Calculated properties

## low quartz (SiO$_{2}$), C incorporated on the Si sublattice complexed with S incorporated on the O sublattice, lowest-energy structure taken separately for each charge
HSE06 results
remark: the supercell may bias an open shell's anisotropy; its two charges lie on unlike sites or axes; it may have changed its form; not checked against measurements
ε(+1/0) − E$_{VBM}$ at +2% biaxial (001) strain: 2.127 eV